r2SCAN gives CaPtGa2Al (Imm2) a color coordinate L* of 85, an a* value of -3, a colour coordinate b* of 13 and a chroma C* of 13. r2SCAN predicts that double perovskite Sr2CeIrO6 has a color coordinate L* of 46, an a* value of 10, a colour coordinate b* of -3 and a chroma C* of 11. r2SCAN gives Mg2RuSn (P63/mmc) a color coordinate L* of 73, an a* value of 1, a colour coordinate b* of 12 and a chroma C* of 12. r2SCAN+rVV10 gives Pt2GeBi3 (Pm) a color coordinate L* of 82, an a* value of 0.00, a colour coordinate b* of -1 and a chroma C* of 1. r2SCAN gives BiSc4N3 (P63/mmc) a color coordinate L* of 69, an a* value of 4, a colour coordinate b* of 18 and a chroma C* of 18. r2SCAN predicts that PtAu3 (R-3m) has a color coordinate L* of 83, an a* value of 0.00, a colour coordinate b* of 6 and a chroma C* of 6. r2SCAN gives Na2MgRhO4 (P2/m) a color coordinate L* of 44, an a* value of 1, a colour coordinate b* of -3 and a chroma C* of 3. r2SCAN predicts that Sr4Sn5Ge2 (P2/m) has a color coordinate L* of 74, an a* value of 1, a colour coordinate b* of -2 and a chroma C* of 2. r2SCAN predicts that Mg4RhPt (C2/m) has a color coordinate L* of 78, an a* value of 4, a colour coordinate b* of 3 and a chroma C* of 5. r2SCAN predicts that Rb4AgZn3F12 (Im-3m) has a color coordinate L* of 21, an a* value of 2, a colour coordinate b* of 2 and a chroma C* of 3. r2SCAN predicts that HfRhIrIn (F-43m) has a color coordinate L* of 71, an a* value of 9, a colour coordinate b* of 2 and a chroma C* of 9. r2SCAN predicts that CaIr3Ga4 (P4/mmm) has a color coordinate L* of 80, an a* value of 1, a colour coordinate b* of 1 and a chroma C* of 1. r2SCAN predicts that La2Al3Ge (Pmm2) has a color coordinate L* of 74, an a* value of 4, a colour coordinate b* of 1 and a chroma C* of 4. r2SCAN predicts that Ca5GeSi2 (I4/mcm) has a color coordinate L* of 75, an a* value of -7, a colour coordinate b* of -2 and a chroma C* of 7. r2SCAN gives MgRh2Ge (Fm-3m) a color coordinate L* of 74, an a* value of -4, a colour coordinate b* of 0.00 and a chroma C* of 4. r2SCAN gives HfRh6SiP3 (P-6) a color coordinate L* of 77, an a* value of -2, a colour coordinate b* of 4 and a chroma C* of 5. r2SCAN predicts that Ca2Co2Rh3B4 (Fmmm) has a color coordinate L* of 76, an a* value of 1, a colour coordinate b* of 3 and a chroma C* of 3. r2SCAN gives Ni2MnIn (Fm-3m) a color coordinate L* of 76, an a* value of -3, a colour coordinate b* of 15 and a chroma C* of 16. r2SCAN gives La6InSn (P4/mmm) a color coordinate L* of 83, an a* value of 0.00, a colour coordinate b* of 4 and a chroma C* of 4. r2SCAN gives Y2Cu3Ga5 (P-4m2) a color coordinate L* of 77, an a* value of 0.00, a colour coordinate b* of 4 and a chroma C* of 4. r2SCAN predicts that Y2Rh4Ga3Al (P-4m2) has a color coordinate L* of 78, an a* value of 2, a colour coordinate b* of -3 and a chroma C* of 4. r2SCAN gives La6Ni2Al (Immm) a color coordinate L* of 82, an a* value of 0.00, a colour coordinate b* of 3 and a chroma C* of 3. r2SCAN predicts that BaMgGa (Pnma) has a color coordinate L* of 77, an a* value of 2, a colour coordinate b* of -4 and a chroma C* of 4. r2SCAN predicts that Zr6IrSe2 (P-62m) has a color coordinate L* of 81, an a* value of 0.00, a colour coordinate b* of 2 and a chroma C* of 2. r2SCAN gives SrMgRuGa2 (P4/mmm) a color coordinate L* of 69, an a* value of 2, a colour coordinate b* of -3 and a chroma C* of 4. r2SCAN predicts that ordered Zr1.5Ti0.5Pd (P4mm) has a color coordinate L* of 83, an a* value of 1, a colour coordinate b* of 3 and a chroma C* of 4. r2SCAN+rVV10 predicts that La2Y4Sb3N2 (I4/mmm) has a color coordinate L* of 62, an a* value of 0.00, a colour coordinate b* of 0.00 and a chroma C* of 0.00. r2SCAN+rVV10 gives Sr5YSe6 (C2/m) a color coordinate L* of 41, an a* value of -1, a colour coordinate b* of -9 and a chroma C* of 9. r2SCAN gives USnN (P4/nmm) a color coordinate L* of 77, an a* value of 3, a colour coordinate b* of 2 and a chroma C* of 4. r2SCAN gives ScZnAl2 (Ama2) a color coordinate L* of 81, an a* value of 1, a colour coordinate b* of 3 and a chroma C* of 3. r2SCAN predicts that Ca2Zn3Ga2 (C2/m) has a color coordinate L* of 84, an a* value of -1, a colour coordinate b* of 4 and a chroma C* of 4. r2SCAN gives Li4AgGaAl2 (P-4m2) a color coordinate L* of 68, an a* value of 2, a colour coordinate b* of -12 and a chroma C* of 12.